First-principles data

Crystal & Space group & Case & lab value & Method & Remark & Result \\
\hline
Ti3NbN4 & P4/mmm & - & - & SevenNet-l3i5 (machine-learned potential) & - & formation energy per atom -1.6 eV/atom \\
InGa2P3 & P3m1 & with the lattice vectors of InGa2As3 & - & GGA-PBEsol & - & compression modulus 42 GPa \\
CdZnSSe & Pmm2 & +2% biaxial strain in the (010) plane & - & GGA-PBE & - & longest center-to-vertex distance in the Se coordination polyhedron 2.679 Å; lattice strain Δd/d0 of the (010) planes -1.556 % \\
Ga12P6BiSb4As & Cm & - & - & MACE-MPA-0 (machine-learned potential) & - & wavenumber of the lowest-lying optical phonon at the Brillouin zone centre (negative if imaginary) 51.56 cm⁻¹ \\
ordered SnS1.5Se0.5 & - & 2D form, uniaxial strain εxx = +3%, x ∥ shortest lattice vector & - & GGA-PBEsol & - & E_vac − E_CBM 5.4 eV \\
HfVMo2N4 & Pmm2 & - & - & r²SCAN & - & density ρ 9.921 g/cm3; average nearest-neighbor distance ⟨dNN⟩ 2.123 Å; unit-cell edge length a 2.918 Å; unit-cell parameter b 5.475 Å; c lattice constant 5.002 Å; ⟨d⟩ from the V site to its 6 NNs 2.101 Å \\
CuO & - & 2D form & - & WC & - & density of electronic states g(E) within roughly 0.4 eV on either side of the Fermi level 0.450 states/eV per atom \\
Ti2IrNiSi2 & P21/m & - & - & GGA-PBE & - & shortest Si–neighbor distance in the first coordination shell 2.305 Å; longest center-to-vertex distance in the Si coordination polyhedron 2.691 Å \\
La2GaAlS6 & C2/m & - & - & DFT-LDA & - & V/N 20 Å3/atom \\
Ta2HfNbCo6Al2 & P3m1 & - & - & MACE-MPA-0 (machine-learned potential) & - & elastic stiffness constant C44 41.70 GPa \\
Lu2ScGa9 & P-3m1 & - & - & RPBE & - & calculated energy gap 0.0 eV \\
Mo4Cr4CN7 & P3m1 & - & - & GGA-PBE & doubtful & unit-cell edge length a 2.784 Å; c lattice constant 21.79 Å; density ρ 7.969 g/cm3; average nearest-neighbor distance ⟨dNN⟩ 2.080 Å; shortest Cr–neighbor distance in the first coordination shell 2.034 Å; longest center-to-vertex distance in the Cr coordination polyhedron 2.067 Å \\
KLaZr2O6 & I-42m & - & - & SCAN & - & calculated minimum direct band gap 4.210 eV \\
SrNbO2S & P4/mmm & - & - & MACE-MPA-0 (machine-learned potential) & without LO-TO splitting & highest Γ-point phonon frequency 419 cm⁻¹ \\
KO3Br & R3m & (0001) in-plane biaxial strain of -1% & - & GW (G₀W₀@PBE) & - & calculated minimum direct band gap 6.569 eV \\
Mn2AsBr & P3m1 & on the lattice of Mn2PBr & - & rVV10 & doubtful: differences from other cells or methods may come from unequal k-meshes, smearings or other settings & max. atomic spin moment ms 3.396 μ_B \\
LiAu2 & P-3m1 & - & - & GGA-PBEsol & - & wavenumber of the lowest-lying optical phonon at the Brillouin zone centre (negative if imaginary) 36.40 cm⁻¹ \\
LiLaMo2O8 & I-4 & pressurized to 4 GPa & - & r²SCAN & - & calculated energy gap 3.8 eV \\
Cs3NbAl2C3 & P-62m & +4.5% shear strain between [1-100] and [11-20] & - & GGA-PBE & - & calculated energy gap 0.0 eV \\
InSbOF5 & C2/m & - & - & SevenNet-0 (machine-learned potential) & without LO-TO splitting & highest Γ-point phonon frequency 650 cm⁻¹ \\
VMoSe4 & P-6m2 & pressurized to 6 GPa & - & DFT-LDA & - & calculated energy gap 0.0 eV \\
NaInCl4 & C2/m & - & - & PBE+D3(BJ) & - & ⟨d⟩ from the Na site to its 6 NNs 2.783 Å \\
GaAlAsSb & P3m1 & (0001) in-plane biaxial strain of -1% & - & GGA-PBEsol & - & wavenumber of the lowest-lying optical phonon at the Brillouin zone centre (negative if imaginary) 47.87 cm⁻¹ \\
Ta3SbO10 & Pmm2 & uniaxially strained by +1.2% along [001] & - & PET-OMAD-S (machine-learned potential) & - & V/N 14 Å3/atom \\
SrAl2Se4 & Cccm & - & - & GGA-PBEsol & - & V/N 26 Å3/atom \\
antifluorite Mg2Si & - & - & Debye temperature 398 K & GGA-PBEsol & - & polycrystalline longitudinal sound velocity 7.657 km s⁻¹; polycrystalline transverse sound velocity 4.790 km s⁻¹; Debye temperature derived from elastic moduli 568.8 K \\
2H-SiC & P63mc & +2% biaxial strain in the (11-20) plane, other dimensions held & - & MEAM (force field) & - & wavenumber of the lowest-lying optical phonon at the Brillouin zone centre (negative if imaginary) 267.9 cm⁻¹ \\
MgZnO2 & R-3m & +2% biaxial strain in the (0001) plane & - & GGA-PBEsol & - & strain energy per atom 7.963 meV/atom; mean in-plane normal stress in the tension-positive convention 6.706 GPa \\
Zn4SSeTe2 & Pm & pressurized to 1.5 GPa & - & PET-OMAD-S (machine-learned potential) & - & V/N 24 Å3/atom \\
Pt3NiAl4 & R3 & (0001) in-plane biaxial strain of +1% & - & PET-OMAD-S (machine-learned potential) & - & wavenumber of the lowest-lying optical phonon at the Brillouin zone centre (negative if imaginary) 88.67 cm⁻¹ \\
TiTaMoCo9 & P4mm & - & - & SevenNet-0 (machine-learned potential) & - & formation energy per atom -0.2 eV/atom \\
wurtzite LiI & - & - & LiI (NaCl structure, Fm-3m): bulk modulus 17.1 GPa (298 K, adiabatic) & PET-OMAD-S (machine-learned potential) & - & compression modulus 14 GPa \\